[r2SCAN with the RPA's correction] hexagonal InPt (space group P63/mmc), neutral Pt vacancy defect: formation energy of a neutral Pt vacancy including the random phase approximation correction = 1.70 eV
[r2SCAN with the RPA's correction] L12 Pt3Y (space group Pm-3m), neutral Pt vacancy defect: formation energy of a neutral Pt vacancy including the random phase approximation correction = 1.81 eV
[r2SCAN with the RPA's correction] hexagonal Ga2Pt3Nd (space group P6/mmm), neutral Pt vacancy defect: formation energy of a neutral Pt vacancy including the random phase approximation correction = 2.04 eV
[r2SCAN with the RPA's correction] BaPt (space group P63/mmc), neutral Pt vacancy: formation energy of a neutral Pt vacancy including the random phase approximation correction = 2.05 eV
[r2SCAN with the RPA's correction] LiPt7 (space group Fm-3m), neutral Pt vacancy: formation energy of a neutral Pt vacancy including the random phase approximation correction = 1.34 eV
[r2SCAN with the RPA's correction] cubic CuPt7 (space group Fm-3m), neutral Pt vacancy defect: formation energy of a neutral Pt vacancy including the random phase approximation correction = 1.30 eV
[r2SCAN with the RPA's correction] tetragonal InPt5Si (space group P4/mmm), neutral Pt vacancy defect: formation energy of a neutral Pt vacancy including the random phase approximation correction = 0.94 eV
[r2SCAN with the RPA's correction] tetragonal Pt5MgSi (space group P4/mmm), neutral Pt vacancy defect: formation energy of a neutral Pt vacancy including the random phase approximation correction = 1.45 eV
[r2SCAN with the RPA's correction] orthorhombic Pt2W (space group Immm), neutral Pt vacancy defect: formation energy of a neutral Pt vacancy including the random phase approximation correction = 2.77 eV
[r2SCAN with the RPA's correction] cubic AuPt7 (space group Fm-3m), neutral Pt vacancy defect: formation energy of a neutral Pt vacancy including the random phase approximation correction = 1.10 eV
[r2SCAN with the RPA's correction] L12 Pt3In (space group Pm-3m), neutral Pt vacancy: formation energy of a neutral Pt vacancy including the random phase approximation correction = 1.40 eV
[r2SCAN with the RPA's correction] ScPt7 (space group Fm-3m), neutral Pt vacancy: formation energy of a neutral Pt vacancy including the random phase approximation correction = 1.47 eV
[r2SCAN with the RPA's correction] NiAs-type PtBi (space group P63/mmc), neutral Pt vacancy: formation energy of a neutral Pt vacancy including the random phase approximation correction = 0.83 eV
[r2SCAN with the RPA's correction] Pt6InSn (space group Fm-3m), neutral Pt vacancy: formation energy of a neutral Pt vacancy including the random phase approximation correction = 1.31 eV
[r2SCAN with the RPA's correction] tetragonal AgPt5Si (space group P4/mmm), neutral Pt vacancy defect: formation energy of a neutral Pt vacancy including the random phase approximation correction = 0.86 eV
[r2SCAN with the RPA's correction] NdPt3 (space group Pm-3m), neutral Pt vacancy: formation energy of a neutral Pt vacancy including the random phase approximation correction = 1.77 eV
[r2SCAN with the RPA's correction] hexagonal Pt5Sr (space group P6/mmm), neutral Pt vacancy defect: formation energy of a neutral Pt vacancy including the random phase approximation correction = 1.19 eV
[r2SCAN with the RPA's correction] cubic CuPt6Mg (space group Fm-3m), neutral Pt vacancy defect: formation energy of a neutral Pt vacancy including the random phase approximation correction = 1.72 eV
[r2SCAN with the RPA's correction] RePt2 (space group Immm), neutral Pt vacancy: formation energy of a neutral Pt vacancy including the random phase approximation correction = 2.09 eV
[r2SCAN with the RPA's correction] cubic InPt7 (space group Fm-3m), neutral Pt vacancy defect: formation energy of a neutral Pt vacancy including the random phase approximation correction = 1.13 eV